{"formula": "wurtzite AlN with Be on 4.17% of the cation sites and Si on 4.17% of the cation sites", "case": "stress-free, one quasi-random Al44Be2Si2N48 cell", "xc": "r2SCAN", "v_L along c at constant D [km/s]": 11.21}
{"formula": "gas-phase reaction Zr(OiPr)4 → ZrH(OiPr)3 + Me2CO", "xc": "transition-state theory on PBE0-D3(BJ)//ωB97M-V", "remark": "not checked against measurements; the saddle lies below the separated products", "base-10 logarithm of the high-pressure limiting rate constant (in s⁻¹) at 200 °C": -8.7, "base-10 logarithm of the high-pressure limiting rate constant (in s⁻¹) at 300 °C": -5.0, "base-10 logarithm of the high-pressure limiting rate constant (in s⁻¹) at 400 °C": -2.3}